Simulation summary

At the HSEsol level, Cs4Be3As2S2 in Cccm shows a computed Eg (direct) of 1.93 eV, a computed band gap with SOC of 1.89 eV, a density ρ of 4.27 g/cm3 and a decomposition energy (negative if stable) of 77 meV per atom.
At the r2SCAN level, C15 TiFe2 in Fd-3m shows an average energy of a set of vacancies of 2.60 eV.
According to r2SCAN+rVV10, GaGe2Bi in I-42d has a mean atomic volume of 27.1 Å³/atom.
According to r2SCAN, La2Cu2Se3S in P2_1 has a B0 of 65 GPa.
At the r2SCAN level, the (103) surface of LuHf2ZrN5 in Cm shows a surface energy σ of 1.34 J m-2.
According to r2SCAN, MnFe5Si4 in Cmcm has a shear modulus μ of 78 GPa and an elastic modulus of 202 GPa.
According to r2SCAN, RbBaTa2Nb3O9 in P4mm has a shear modulus μ of 119 GPa and an elastic modulus of 296 GPa.
At the r2SCAN level, CoPdSn2Te2 in Pca2_1 shows a mean atomic volume of 22.2 Å³/atom.
At the an optimally tuned hybrid with spin-orbit coupling level, Tl2Ga2Se3S in Aea2 shows a computed energy band gap of 1.45 eV.
At the r2SCAN level, Ga2Ti2O7 in P21/c shows a shear modulus μ of 30 GPa and an elastic modulus of 80 GPa.
At the r2SCAN+rVV10 level, a (001)-oriented surface of Cs2LiAlAs2 in P-4m2 shows a surface energy σ of 0.15 J m-2.
According to r2SCAN, the (01-12) surface of Cs3Bi2Cu3O6 in R-3m has a surface energy σ of 0.24 J m-2.
At the RPA, on RPBE's structures level, a (001)-oriented surface of Pd2PtAl6 in I4/mcm shows a RPA adsorption energy of CO of -0.91 eV.
At the PBEsol level, Mn2Rh2Sb in P4/nmm shows a largest local moment of 3.53 μB, a Js of 0.00 T, an absolute value of the spin polarization at EF of 0.00 % and an energy of the lowest non-ferromagnetic order relative to the ferromagnetic state of -115 meV per magnetic atom.
At the r2SCAN level, TiAg2Al2 in Cmmm shows a density ρ of 6.48 g/cm3, a decomposition energy (negative if stable) of 58 meV per atom, a cohesive energy of 3.74 eV atom⁻¹ and a D(EF) of 0.42 per eV per atom.
At the r2SCAN level, the (1-13) surface of Mg5Ta4O15 in P1 shows a surface energy σ of 1.22 J m-2.